When MnCd2Bi3S6 (space group C2/m) is calculated with DFT-r2SCAN (remark: not the ground state), the density of states within about 0.4 eV of the Fermi level is 0.376 states/eV per atom, the spin polarisation near the Fermi level is 4.73 % and the largest spin moment on one atom is 3.007 μB.
We ran DFT (LDA) on ClISc (space group P1) (+1.5% biaxial strain in the (001) plane) (remark: doubtful: the average over energy may be far from the value at the Fermi level itself, and can even change the other way) and found that its density of states within about 0.4 eV of the Fermi level is 0.679 states/eV per atom.
When Ni₂Si₂TiW (space group P2₁/m) is calculated with DFT (LDA), the density of states within about 0.4 eV of the Fermi level is 0.629 states/eV per atom.
We ran MS-B86bl on Pb₄Si₃ (space group R3m) (on the lattice of Sn4Si3) and found that its density of states within about 0.4 eV of the Fermi level is 0.217 states/eV per atom.
When CoCuGa₈Rh₆ (space group I4/mmm) is calculated with DFT-PBEsol, the density of states within about 0.4 eV of the Fermi level is 0.438 states/eV per atom, the spin polarisation near the Fermi level is -0.78 % and the largest spin moment on one atom is 0.377 μB.
We ran DFT (LDA) on SnTe2 (space group Fd-3m) and found that its density of states within about 0.4 eV of the Fermi level is 0.655 states/eV per atom.
When Fe₅Ga₇ (space group I4mm) is calculated with MS-PBEl, the density of states within about 0.4 eV of the Fermi level is 0.553 states/eV per atom, the spin polarisation near the Fermi level is -36.35 % and the largest spin moment on one atom is 2.217 μB.
When ordered Ti₀.₅Hf₀.₂₅Zr₀.₂₅Rh₃ (space group I4/mmm) (on the lattice of Sc2HfZrRh12) is calculated with DFT-PBEsol, the density of states within about 0.4 eV of the Fermi level is 0.945 states/eV per atom.
We ran GFN1-xTB (tight binding) on Ge₁₁Sn (space group C222) (-1% biaxial strain in the (010) plane) and found that its density of states within about 0.4 eV of the Fermi level is 0.066 states/eV per atom, its energy relative to the unstrained cell is 1.695 meV/atom and its mean in-plane stress, positive in tension is -1.085 GPa.
We ran DFT-r2SCAN on Au3CuSn3 (space group R-3) and found that its density of states within about 0.4 eV of the Fermi level is 0.327 states/eV per atom.
When CdFeSn₅ (space group Ama2) is calculated with DFT-PBEsol, the density of states within about 0.4 eV of the Fermi level is 0.591 states/eV per atom.
We ran rev-vdW-DF2 on 4Hb-tantalum diselenide (-2.4% uniaxial strain along [11-20], other dimensions held) and found that its density of states within about 0.4 eV of the Fermi level is 0.538 states/eV per atom, its energy relative to the unstrained cell is 5.744 meV/atom and its uniaxial stress, positive in tension is -3.746 GPa.